Simulation summary

[r2SCAN] Cs2MnBr6 in Fm-3m, (111) surface, 12.2 Å film: CBM depth below vacuum = 5.4 eV